First-principles data

At the r2SCAN+rVV10 level, orthorhombic La3YSe4 (space group Cmmm, No. 65) shows an elastic stiffness constant C44 of 17.6 GPa, an elastic stiffness constant C55 of 86.4 GPa and an elastic stiffness constant C66 of 15.3 GPa. According to DFT (r2SCAN), monoclinic La5Pd2Au5 (space group C2/m, No. 12) has a Bader volume averaged over La sites of 22.6 Å³, a Bader volume averaged over Pd sites of 22.7 Å³ and a Bader volume averaged over Au sites of 29.9 Å³. At the DFT (r2SCAN) level, monoclinic Pd3Si (space group C2/m, No. 12) shows an elastic stiffness constant C46 of 7.5 GPa. According to r2SCAN shifted to the HSE06 gap, trigonal CaMgSnF6 (space group P312, No. 149) has a direct optical absorption onset E_onset at 1 μm⁻¹ of 5.41 eV, a calculated optical absorption onset relative to Eg of 0.07 eV, a direct optical absorption onset E_onset at 10 μm⁻¹ of 5.79 eV, an α_direct at λ = 589 nm of 0.00 per μm and an ideal solar cell efficiency η (thickness L = 0.5 μm, direct absorption) of 0.0 %. At the r2SCAN shifted to the HSE06 gap level, Ca2ScTaO6 (space group P21/m) shows a direct optical absorption onset E_onset at 1 μm⁻¹ of 5.12 eV, a calculated optical absorption onset relative to Eg of 0.11 eV, a direct optical absorption onset E_onset at 10 μm⁻¹ of 5.58 eV, an α_direct at λ = 589 nm of 0.00 per μm and an ideal solar cell efficiency η (thickness L = 0.5 μm, direct absorption) of 0.0 %. At the DFT (r2SCAN) level, monoclinic Y3Ag4MnS8 (space group C2/m, No. 12) shows a density of states effective mass for electrons of 0.32 m_0, a conduction-band effective DOS at 300 K of 4.5e+18 cm^-3, a splitting between the lowest CB and the next like-spin CB of 1.75 eV, an opposite-spin CB edge relative to the overall CB minimum of 1.38 eV, a hole effective mass of 0.71 m_0 and a hole DOS effective mass of 0.70 m_0. According to DFT (r2SCAN), BaMg6Ge2 (space group P4/mmm) has a first-neighbor distance r(Ge–Ge) of 2.75 Å, a nearest-neighbour bond length d(Mg–Ge) of 2.77 Å, a first-neighbor distance r(Mg–Mg) of 3.18 Å and a nearest-neighbour bond length d(Ba–Ge) of 3.52 Å. At the DFT (r2SCAN) level, cubic ScHfFe2 (space group Fm-3m, No. 225) shows an ε″ (interband, 3 eV) of 16 and an ε″ (interband, 5 eV) of 12.